First-principles data

InGaZnO4 (P2/m), N at the O position (N_O), Ga and Zn ordered in rows, charge +4, C1 symmetry, local vibrational mode: the 3rd highest of 3 found about its light atoms, mostly of atoms other than the defect's N | r²SCAN (remark: its lab check passed, but had no case like this; further local modes may be missing) | harmonic wavenumber 753 cm-1 | harmonic wavenumber (¹⁵N in place of ¹⁴N at the defect's N) 751 cm-1
clean ruthenium (0001) surface, (cyclopentadienyl)tris(dimethylamido)hafnium adsorbed on a full inhibitor layer of 3-hexyne (bound by hexyne → C6H9* + ½ H2; 3.2 per nm²), less one molecule per cell,, 1.57 nm² supercell | r2SCAN+rVV10 | shortest distance from the molecule's H to an inhibitor's C 2.59 Å | height of the precursor's Hf above the undisturbed layer's top heavy atom 3.5 Å | net Bader charge of the adsorbed molecule 0.02 e
fourth transition state in the aqueous cleavage of the Ge-O bond of GeCl2(OH)-OGeH3 (a cluster model of GeO2) by water, 3 further explicit waters, in pure water, associative path; at this point: Ge-O breaks | B3LYP-D4/C-PCM | Ge-O distance (bond to the leaving group) 2.438 Å | magnitude of the imaginary frequency 102 cm-1
wurtzite BeO (P63mc), Y on Be's site | DD-RSH-CAM (remark: the carriers may be the host's own; this method missed its lab check) | highest stable charge 1 e
wurtzite Ga0.75Sc0.25N with Y on 12.5% of the cation sites, stress-free, one quasi-random Ga30Sc12Y6N48 cell | HSE (remark: not checked against measurements) | static permittivity perpendicular to c (at fixed strain) 10.74 | static permittivity along c (at fixed strain) 14.53
bixbyite In2O3, In vacancy defect (v_In), at the In site with 6 O neighbors (average distance 2.18 Å), spin moment 1 μB in the -2 charge state and 0 μB in the -3 charge state, with the -2 charge state in a metastable structure | HISS (remark: one charge is never the lowest (negative U); the host also self-traps holes; from an extrapolated curve; such barriers missed their lab check, and real ones can be far lower) | classical capture barrier from the configuration-coordinate curves (hole capture at charge -3) 0.26 eV
Fe interstitial in a-SiO2, q = 0, average of the lowest-energy sites of the cells | DD-PBE0 on r2SCAN geometries (remark: not checked against measurements; a learned potential made the glass) | solution energy (against a free Fe atom) -0.63 eV
the aqueous oxidation of the Si-Si bond of Si(OSiH3)2(SiH3)-SiH3 (a cluster model of silicon under its native oxide) by H2O2, 3 further explicit waters, etchant at 1 mol/L, multistep oxidation | r2SCAN-D4/SMD//B3LYP-D4 (remark: this method missed its lab check) | Gibbs energy of the reactant complex relative to the separated reactants (25 °C) 29.3 kJ/mol | Gibbs energy of the intermediate relative to the separated reactants (adduct, 25 °C) 59.3 kJ/mol | Gibbs energy of the second transition state relative to the separated reactants (Si-O forms, Si-Si breaks, O-O breaks and H transfer, 25 °C) 53.9 kJ/mol | Gibbs energy of the product complex relative to the separated reactants (25 °C) -511.4 kJ/mol
hydroxylated alpha-Al2O3 (0001) surface with 15.3 bridging OH groups per square nanometre, reaction O-H* + (O)2HfCl2* → (O)3HfCl* + HCl (later ligand exchange; following O-H* + HfCl4 → O-HfCl3* + HCl and then O-H* + O-HfCl3* → (O)2HfCl2* + HCl; the grafted Hf is bonded to two O and two OH of the surface), 1.37 nm² surface cell | rev-vdW-DF2//r2SCAN+rVV10 (remark: r2SCAN+rVV10 missed its lab check on barriers; no saddle was found) | activation barrier 1.14 eV | overall barrier (largest rise from any state to a later one, desorption included) 1.14 eV
unsupported (101) nanosheet comprising 3 cationic layers of t-Hf0.5Zr0.5O2 (P42/nmc), alternating Hf/Zr planes, 2 F substituting for each of 4 O per 45 Å² per side, indexed to a 3.6 × 3.6 × 5.2 Å cell | r2SCAN+rVV10 (remark: not checked against measurements; the film left that phase as it relaxed, and what it became depends on the search; the phase may yet survive in DFT) | mean bond length of F bound to 1 cation (at the face with the lower vacuum level) 1.89 Å | mean Bader charge of F bound to 1 cation (at the face with the lower vacuum level) -0.66 e | mean bond length of F bound to 2 cations (at the face with the lower vacuum level) 2.14 Å | mean Bader charge of F bound to 2 cations (at the face with the lower vacuum level) -0.74 e | mean bond length of F bound to 3 cations (at the face with the lower vacuum level) 2.21 Å | mean Bader charge of F bound to 3 cations (at the face with the lower vacuum level) -0.77 e
reaction COH* → OH* + C* on Ni/Si-terminated NiSi(010) (axes b < a < c) | optB88-vdW//rev-vdW-DF2 (remark: not checked against measurements) | reaction energy (each species adsorbed separately) -1.22 eV
the reactant complex of the gas-phase reaction Ru(C2H5)Cp(CO)2 + cyclo[OSiH2OSiH2OSiH2OSiH2] → Ru(OSiH2OSiH2OSiH2OSiH2CH2CH3)Cp(CO)2, singlet; second reactant: a molecular model of a siloxane ring of four Si; surface modeled: silica | PBE0-D3(BJ)//ωB97X-D3(BJ) (remark: not checked against measurements) | enthalpy at 298 K relative to the separated reactants -26.3 kJ/mol